Simulation summary

According to r²SCAN, Ga4Al4NAs7 [R3m] has a formation energy of -0.45 eV atom⁻¹. At the r²SCAN-L level, Cu2Al3 [P-3m1] shows a formation energy of -0.18 eV atom⁻¹. At the PET-OMat-S (machine-learned potential) level, Li2TlGaTe4 [I-4] shows a formation energy of -0.55 eV atom⁻¹. According to AM05, SrRhGa [P4/nmm] has a formation energy of -0.59 eV atom⁻¹. At the rSCAN level, SnSSe [I212121] shows a formation energy of -0.41 eV atom⁻¹. At the SevenNet-l3i5 (machine-learned potential) level, Cs2AgPBr6 [Fm-3m] shows a formation energy of -1.01 eV atom⁻¹. According to GGA-PBEsol, SrAl2PtPb [I4mm] has a formation energy of -0.64 eV atom⁻¹. At the AM05 level, CrPdFe3Ni [R3m] (remark: doubtful: it includes the strain energy of another functional's geometry) shows a formation energy of 0.33 eV atom⁻¹. According to r²SCAN, Sr2ScSbO6 [C2/m] has a formation energy of -2.97 eV atom⁻¹. At the SCAN+rVV10 level, Na2H6PtO6 [P-3] shows a formation energy of -1.28 eV atom⁻¹. At the GGA-PBEsol level, Cu2AlGaI8 [C2] shows a formation energy of -0.64 eV atom⁻¹. According to DFT-LDA, Sc2RuIr [P4/mmm] has a formation energy of -0.81 eV atom⁻¹. At the HSE level, Au3Cu2Sn [R32] shows a formation energy of 0.04 eV atom⁻¹. According to vdW-DF3-opt2, TiPt2Cu [I4/mmm] has a formation energy of -0.77 eV atom⁻¹. According to BEEF-vdW, SrCuGa [P63/mmc] has a formation energy of -0.29 eV atom⁻¹. According to LAK, InGa3AsBi3 [Amm2] (remark: doubtful: it includes the strain energy of another functional's geometry) has a formation energy of -0.12 eV atom⁻¹. According to MACE-MPA-0 (machine-learned potential), CaSn2Te3 [P-3m1] has a formation energy of -0.73 eV atom⁻¹. At the SevenNet-l3i5 (machine-learned potential) level, Cu2GeS2Te [Imm2] shows a formation energy of -0.24 eV atom⁻¹. According to r²SCAN, Rb2PtP2 [Cmcm] has a formation energy of -0.65 eV atom⁻¹. At the LAK level, Zr2AlC [R-3m] (remark: doubtful: it includes the strain energy of another functional's geometry) shows a formation energy of -0.70 eV atom⁻¹. According to vdW-DF3-opt1, Rb2Zn2PAs [P-6m2] has a formation energy of -0.46 eV atom⁻¹. At the HSE level, In3Pb [Pm-3m] (remark: doubtful: it includes the strain energy of another functional's geometry) shows a formation energy of 0.00 eV atom⁻¹. At the PET-OMat-S (machine-learned potential) level, Cd2SeTe [P4/nmm] shows a formation energy of -0.37 eV atom⁻¹. According to r²SCAN, YRhAu2 [I4/mmm] has a formation energy of -0.70 eV atom⁻¹. At the optB86b-vdW level, In3AlPSb3 [P3m1] (remark: doubtful: it includes the strain energy of another functional's geometry) shows a formation energy of -0.05 eV atom⁻¹. At the GGA-PBEsol level, Sc2In2Y3N7 [R3m] shows a formation energy of -1.30 eV atom⁻¹. At the HSE level, NaLiSe2 [P-6m2] shows a formation energy of -0.93 eV atom⁻¹. At the DFT-LDA level, TiNbCu4Al2 [Pmm2] (remark: doubtful: it includes the strain energy of another functional's geometry) shows a formation energy of -0.13 eV atom⁻¹. According to rVV10, HgBr2 [P3m1] has a formation energy of -0.67 eV atom⁻¹. In the lab, HgBr2 (Cmc21) shows a formation enthalpy of -40.8 kcal/mol, or -0.59 eV/atom (single crystal, 298 K). At the r²SCAN level, Ti2InN [R-3m] shows a formation energy of -1.18 eV atom⁻¹. According to SCAN, HfTiSe4 [P21] (remark: doubtful: it includes the strain energy of another functional's geometry) has a formation energy of -1.18 eV atom⁻¹. According to GGA-PBEsol, Zr2AgAl [P4/mmm] has a formation energy of -0.31 eV atom⁻¹.